DD-PBE0 on HSE06 geometries predicts that a magnesium-for-aluminum substitution complexed with a zinc-for-aluminum substitution (Mg$_{Al}$–Zn$_{Al}$) in corundum (aluminium oxide) (charge +1, spin 3/2, about C1 symmetry, nucleus: O with 3 Al at 1.84 to 1.96 Å and 1 Zn at 1.93 Å, 6.58 Å from the atom with the most spin) has an isotropic part of the ¹⁷O hyperfine tensor of -9.87 MHz, an anisotropic part b of the ¹⁷O hyperfine interaction (A∥ = a$_{iso}$ + 2b) of -9.84 MHz, a C$_{Q}$(¹⁷O) of -4.75 MHz and a Voronoi spin population of the atom of 0.171 electrons.
DD-PBE0 on HSE06 geometries gives a lanthanum-for-zirconium substitution complexed with a nitrogen-for-oxygen substitution (La$_{Zr}$–N$_{O}$) in baddeleyite (zirconium oxide) (charge -1, spin 1/2, on the O site with 4 Zr at a mean 2.21 Å, about C1 symmetry, nucleus: O with 3 Zr at 2.05 to 2.17 Å, 2.85 Å from the atom with the most spin) (remark: this charge is never the stable one) an isotropic part of the ¹⁷O hyperfine tensor of -6.65 MHz, an anisotropic part b of the ¹⁷O hyperfine interaction (A∥ = a$_{iso}$ + 2b) of -4.90 MHz, a C$_{Q}$(¹⁷O) of -0.59 MHz and a Voronoi spin population of the atom of 0.029 electrons.
PBEsol on HSE06 geometries predicts that a tin-for-hafnium substitution complexed with a tin-for-hafnium substitution (Sn$_{Hf}$–Sn$_{Hf}$) in m-hafnium dioxide (charge +1, spin 1/2, about C1 symmetry, nucleus: O with 2 Sn at 2.05 to 2.10 Å and 1 Hf at 2.10 Å, 2.7 Å from the atom with the most spin) has an isotropic part of the ¹⁷O hyperfine tensor of -3.69 MHz, an anisotropic part b of the ¹⁷O hyperfine interaction (A∥ = a$_{iso}$ + 2b) of -12.6 MHz and a Voronoi spin population of the atom of 0.080 electrons.
PBEsol on HSE06 geometries gives an aluminum-for-zirconium substitution complexed with a lanthanum-for-hafnium substitution (Al$_{Zr}$–La$_{Hf}$) in ordered Hf$_{0.5}$Zr$_{0.5}$O$_{2}$ (#7) (polar orthorhombic phase, Hf and Zr in alternate (001) planes, charge -1, spin 1/2, about C1 symmetry, nucleus: O with 1 Al at 1.88 Å, 1 Hf at 2.11 Å, 1 O at 2.11 Å and 1 La at 2.49 Å, with the most spin) (remark: this charge is never the stable one) an isotropic part of the ¹⁷O hyperfine tensor of -38.0 MHz, an anisotropic part b of the ¹⁷O hyperfine interaction (A∥ = a$_{iso}$ + 2b) of -67.1 MHz, a C$_{Q}$(¹⁷O) of -6.11 MHz and a Voronoi spin population of the atom of 0.431 electrons.
HSE06 hybrid DFT gives a calcium-for-gallium substitution complexed with an indium-for-gallium substitution (Ca$_{Ga}$–In$_{Ga}$) in beta-gallia (charge 0, spin 1/2, on the Ga site with 6 O at a mean 2.00 Å and the Ga site with 6 O at a mean 2.00 Å, about C1 symmetry, nucleus: O with 2 Ga at 1.90 to 2.06 Å and 1 Ca at 2.32 Å, with the most spin) an isotropic part of the ¹⁷O hyperfine tensor of -54.9 MHz, an anisotropic part b of the ¹⁷O hyperfine interaction (A∥ = a$_{iso}$ + 2b) of -126 MHz, a C$_{Q}$(¹⁷O) of -14.2 MHz, an electric field gradient asymmetry parameter of 0.58, a Voronoi spin population of the atom of 0.851 electrons and a s contribution to the site's PAW-sphere spin magnetisation of 0.013 electrons.